Simulation summary

[PBEsol ΔSCF on r2SCAN geometries] beta-gallium(III) oxide (C2/m), nearest-neighbor C_O–Ga_i pair, charge +3, on the Ga site with 4 O at 1.84 to 1.87 Å and the O site with 3 Ga at 1.84 to 1.94 Å, atom: O with 1 C at 1.56 Å and 3 Ga at 1.98 to 2.17 Å, 1.6 Å from the defect (remark: such values missed their lab check): O 1s core-level shift relative to the same site in the perfect crystal = 2.65 eV, O 1s core-level shift with respect to the site-averaged pristine bulk value = 2.76 eV
[r2SCAN+rVV10] antipolar o-ZrO2 (201) film (Pbca, freestanding, 7 cation layers thick), indexed on a 10.1 × 5.3 × 5.1 Å cell, bare (remark: not checked against measurements; the k-mesh can miss a band edge): mean electron affinity χ of the two faces, referenced to the bulk conduction band minimum = 2.00 eV